Simulation summary

amorphous InGaZnO4 (a-InGaZnO4), Zn atom (bonded to 4 O at 1.91 to 2.05 Å), defect-free, quenched sample 8; LAK on r2SCAN geometries (remark: such values missed their lab check; a learned potential made the glass); QCC C_Q for Zn-67: 21.4 MHz